First-principles data

r²SCAN+rVV10 shifted to the HSE06 gap gives ordered Ga₀.₇₅Al₀.₂₅Se (space group #186) a zero-frequency electronic refractive index of 2.62, a high-frequency dielectric constant of 6.88, a 589 nm refractive index of 2.85, a long-wavelength Δn of 0.078, a refractive-index anisotropy at 589 nm of 0.036 and an absorption threshold for vertical transitions at α = 1 μm⁻¹ of 2.37 eV.